Calculated properties

With r²SCAN, without spin-orbit coupling, at 300 K, we obtain for trigonal Cu18MnIn9Ga7HfO36 (No. 156) a density-of-states mass of the electrons of 0.44 mₑ and a density-of-states mass of the holes of 7.92 mₑ.
Calculations on hexagonal Si11C13 (No. 185) with a calculation of effective masses (r²SCAN on HSE06's structure, without spin-orbit coupling) yield a density-of-states mass of the electrons of 0.74 mₑ, a density-of-states mass of the holes of 1.90 mₑ, a mean hole mass of 1.16 mₑ, an electrons' least distance to the next band, among the states near their edge of 0.07 eV, an electron mass in the lightest direction of 0.38 mₑ and an electron mass in the heaviest direction of 0.77 mₑ.
Calculations on rhombohedral NaYS2 (No. 166) with r²SCAN+rVV10, without spin-orbit coupling, at 300 K yield a density-of-states mass of the electrons of 1.40 mₑ and a density-of-states mass of the holes of 2.29 mₑ.
With r²SCAN+rVV10, we obtain for monoclinic PbGaF7 (No. 14) a density-of-states mass of the electrons of 0.46 mₑ, a density-of-states mass of the holes of 17.19 mₑ, an electrons' least distance to the next band, among the states near their edge of 0.63 eV, an electron mass in the lightest direction of 0.42 mₑ, an electron mass in the heaviest direction of 0.51 mₑ and a distance from the electrons' edge to the other spin's of 0.00 eV.
With r²SCAN+rVV10, we obtain for cubic Sc2O3 (No. 206) a density-of-states mass of the electrons of 1.13 mₑ, a density-of-states mass of the holes of 10.93 mₑ, an electrons' least distance to the next band, among the states near their edge of 0.45 eV, an electron mass in the lightest direction of 1.15 mₑ, an electron mass in the heaviest direction of 1.15 mₑ and a distance from the electrons' edge to the other spin's of 0.00 eV.
With r²SCAN+rVV10, we obtain for AlN (Fm-3m) a density-of-states mass of the electrons of 0.88 mₑ, a density-of-states mass of the holes of 3.10 mₑ, an electrons' least distance to the next band, among the states near their edge of 0.34 eV, an electron mass in the lightest direction of 0.43 mₑ, an electron mass in the heaviest direction of 0.43 mₑ and a distance from the electrons' edge to the other spin's of 0.00 eV.
Calculations on orthorhombic NaBiTiO4 (No. 29) with r²SCAN+rVV10 yield a density-of-states mass of the electrons of 3.08 mₑ, a density-of-states mass of the holes of 7.41 mₑ, an electrons' least distance to the next band, among the states near their edge of 0.00 eV, an electron mass in the lightest direction of 0.82 mₑ, a distance from the electrons' edge to the other spin's of 0.00 eV and an electrons' distance to the next band at their edge of 0.00 eV.
Calculations on tetragonal AlSbSiO6 (No. 102) with r²SCAN yield a density-of-states mass of the electrons of 0.42 mₑ, a density-of-states mass of the holes of 1.36 mₑ, an electrons' least distance to the next band, among the states near their edge of 1.00 eV, an electron mass in the lightest direction of 0.41 mₑ, an electron mass in the heaviest direction of 0.44 mₑ and a distance from the electrons' edge to the other spin's of 0.00 eV.
Calculations on monoclinic Cu2ZnSiSeS3 (No. 8) with r²SCAN yield a density-of-states mass of the electrons of 0.22 mₑ, a density-of-states mass of the holes of 1.55 mₑ, an electrons' least distance to the next band, among the states near their edge of 0.62 eV, an electron mass in the lightest direction of 0.21 mₑ, an electron mass in the heaviest direction of 0.28 mₑ and a distance from the electrons' edge to the other spin's of 0.00 eV.
Calculations on Sr3As2S6 (P21/c) with r²SCAN yield a density-of-states mass of the electrons of 1.09 mₑ, a density-of-states mass of the holes of 3.35 mₑ, an electrons' least distance to the next band, among the states near their edge of 0.18 eV, an electron mass in the lightest direction of 0.68 mₑ, an electron mass in the heaviest direction of 2.37 mₑ and a distance from the electrons' edge to the other spin's of 0.00 eV.
Calculations on cubic K2Pb2O3 (No. 199) with r²SCAN yield a density-of-states mass of the electrons of 1.92 mₑ, a density-of-states mass of the holes of 0.32 mₑ, a mean hole mass in r2SCAN of 0.34 mₑ, an electrons' least distance to the next band, among the states near their edge of 0.03 eV, an electron mass in the lightest direction of 0.48 mₑ and an electron mass in the heaviest direction of 0.48 mₑ.
Calculations on orthorhombic TlHo3(AsO4)4 (No. 59) with r²SCAN+rVV10 yield a density-of-states mass of the electrons of 0.56 mₑ, a density-of-states mass of the holes of 5.72 mₑ, an electrons' least distance to the next band, among the states near their edge of 0.16 eV, an electron mass in the lightest direction of 0.44 mₑ, an electron mass in the heaviest direction of 0.72 mₑ and a distance from the electrons' edge to the other spin's of 0.00 eV.
With r²SCAN, we obtain for antifluorite Li2Te a density-of-states mass of the electrons of 0.77 mₑ, a density-of-states mass of the holes of 2.56 mₑ, a mean hole mass in r2SCAN of 0.78 mₑ, an electrons' least distance to the next band, among the states near their edge of 2.06 eV, an electron mass in the lightest direction of 0.36 mₑ and an electron mass in the heaviest direction of 0.36 mₑ.
Calculations on CsGaSe2 (C2/m) with r²SCAN+rVV10, without spin-orbit coupling, at 300 K yield a density-of-states mass of the electrons of 1.20 mₑ and a density-of-states mass of the holes of 2.08 mₑ.
Calculations on cubic Cs2AgScF6 (No. 225) with r²SCAN+rVV10 yield a density-of-states mass of the electrons of 0.59 mₑ, a density-of-states mass of the holes of 22.04 mₑ, an electrons' least distance to the next band, among the states near their edge of 1.01 eV, an electron mass in the lightest direction of 0.61 mₑ, an electron mass in the heaviest direction of 0.61 mₑ and a distance from the electrons' edge to the other spin's of 0.00 eV.
Calculations on tetragonal Mg3BeS4 (No. 121) with a calculation of effective masses (r²SCAN on HSE06's structure, without spin-orbit coupling) yield a density-of-states mass of the electrons of 0.45 mₑ, a density-of-states mass of the holes of 3.84 mₑ, a mean hole mass of 1.50 mₑ, an electrons' least distance to the next band, among the states near their edge of 0.35 eV, an electron mass in the lightest direction of 0.41 mₑ and an electron mass in the heaviest direction of 0.55 mₑ.
Calculations on rhombohedral Si3C2N6 (No. 167) with a calculation of effective masses (r²SCAN on HSE06's structure, without spin-orbit coupling) yield a density-of-states mass of the electrons of 4.07 mₑ, a density-of-states mass of the holes of 1.95 mₑ, a mean hole mass of 1.17 mₑ, an electrons' least distance to the next band, among the states near their edge of 0.00 eV, an electron mass in the lightest direction of 0.93 mₑ and an electron mass in the heaviest direction of 2.67 mₑ.
With r²SCAN+rVV10, we obtain for Li6MgTe4 (Fd-3m) a density-of-states mass of the electrons of 0.80 mₑ, a density-of-states mass of the holes of 3.18 mₑ, an electrons' least distance to the next band, among the states near their edge of 0.00 eV, an electron mass in the lightest direction of 0.37 mₑ, an electron mass in the heaviest direction of 0.37 mₑ and a distance from the electrons' edge to the other spin's of 0.00 eV.
Calculations on rhombohedral NaDyO2 (No. 166) with r²SCAN+rVV10 yield a density-of-states mass of the electrons of 0.85 mₑ, a density-of-states mass of the holes of 9.49 mₑ, an electrons' least distance to the next band, among the states near their edge of 1.90 eV, an electron mass in the lightest direction of 0.59 mₑ, an electron mass in the heaviest direction of 0.74 mₑ and a distance from the electrons' edge to the other spin's of 0.00 eV.
Calculations on HP1-SiS2 (No. 14) with r²SCAN, without spin-orbit coupling, at 300 K yield a density-of-states mass of the electrons of 0.83 mₑ and a density-of-states mass of the holes of 6.72 mₑ.
Calculations on orthorhombic SrNdGaO4 (No. 63) with r²SCAN yield a density-of-states mass of the electrons of 0.52 mₑ, a density-of-states mass of the holes of 5.49 mₑ, a mean hole mass in r2SCAN of 2.34 mₑ, an electrons' least distance to the next band, among the states near their edge of 0.94 eV, an electron mass in the lightest direction of 0.47 mₑ and an electron mass in the heaviest direction of 0.64 mₑ.
With r²SCAN, without spin-orbit coupling, at 300 K, we obtain for trigonal KY2AuO4 (No. 164) a density-of-states mass of the electrons of 1.45 mₑ and a density-of-states mass of the holes of 8.87 mₑ.
With a calculation of effective masses (r²SCAN on HSE06's structure, without spin-orbit coupling), we obtain for orthorhombic BeSiN2 a density-of-states mass of the electrons of 0.78 mₑ, a density-of-states mass of the holes of 2.20 mₑ, a mean hole mass of 1.50 mₑ, an electrons' least distance to the next band, among the states near their edge of 0.22 eV, an electron mass in the lightest direction of 0.36 mₑ and an electron mass in the heaviest direction of 0.59 mₑ.
Calculations on Li2SnF6 (P-31m) with r²SCAN+rVV10 yield a density-of-states mass of the electrons of 0.80 mₑ, a density-of-states mass of the holes of 23.64 mₑ, an electron mass in the lightest direction of 0.81 mₑ, an electron mass in the heaviest direction of 0.81 mₑ, a distance from the electrons' edge to the other spin's of 0.00 eV and a holes' least distance to the next band, among the states near their edge of 0.00 eV.
With r²SCAN, we obtain for monoclinic ZnBe4S5 (No. 4) a density-of-states mass of the electrons of 0.92 mₑ, a density-of-states mass of the holes of 1.67 mₑ, an electrons' least distance to the next band, among the states near their edge of 0.06 eV, an electron mass in the lightest direction of 0.41 mₑ, an electron mass in the heaviest direction of 0.62 mₑ and a distance from the electrons' edge to the other spin's of 0.00 eV.
With r²SCAN+rVV10, we obtain for NaBaBi(BO3)2 (P-1) a density-of-states mass of the electrons of 1.34 mₑ, a density-of-states mass of the holes of 11.65 mₑ, an electrons' least distance to the next band, among the states near their edge of 0.40 eV, an electron mass in the lightest direction of 0.74 mₑ, an electron mass in the heaviest direction of 2.03 mₑ and a distance from the electrons' edge to the other spin's of 0.00 eV.
With r²SCAN+rVV10, we obtain for trigonal Rb3K(TeO3)2 (No. 147) a density-of-states mass of the electrons of 2.03 mₑ, a density-of-states mass of the holes of 2.55 mₑ, an electrons' least distance to the next band, among the states near their edge of 0.69 eV, an electron mass in the lightest direction of 1.14 mₑ, an electron mass in the heaviest direction of 1.92 mₑ and a distance from the electrons' edge to the other spin's of 0.00 eV.
Calculations on monoclinic Mg3Mn2(CN2)5 (No. 12) with r²SCAN+rVV10 yield a density-of-states mass of the electrons of 2.03 mₑ, a density-of-states mass of the holes of 3.07 mₑ, an electrons' least distance to the next band, among the states near their edge of 0.07 eV, an electron mass in the lightest direction of 1.07 mₑ, an electron mass in the heaviest direction of 17.09 mₑ and a distance from the electrons' edge to the other spin's of 0.00 eV.
With r²SCAN, we obtain for Y2AuAlO5 (P31m) a density-of-states mass of the electrons of 2.76 mₑ, a density-of-states mass of the holes of 7.60 mₑ, an electrons' least distance to the next band, among the states near their edge of 0.44 eV, an electron mass in the lightest direction of 0.58 mₑ, an electron mass in the heaviest direction of 6.63 mₑ and a distance from the electrons' edge to the other spin's of 0.00 eV.
With r²SCAN+rVV10, we obtain for Cs3K(TeO3)2 (P-3m1) a density-of-states mass of the electrons of 2.52 mₑ, a density-of-states mass of the holes of 13.74 mₑ, an electrons' least distance to the next band, among the states near their edge of 0.00 eV, an electron mass in the lightest direction of 1.11 mₑ, an electron mass in the heaviest direction of 4.22 mₑ and a distance from the electrons' edge to the other spin's of 0.00 eV.
Calculations on monoclinic Ag2Al6AsP3S4 (No. 6) with r²SCAN, without spin-orbit coupling, at 300 K yield a density-of-states mass of the electrons of 1.33 mₑ and a density-of-states mass of the holes of 1.18 mₑ.
With r²SCAN, without spin-orbit coupling, at 300 K, we obtain for tetragonal Be4ZrN4 (No. 125) a density-of-states mass of the electrons of 5.14 mₑ and a density-of-states mass of the holes of 2.11 mₑ.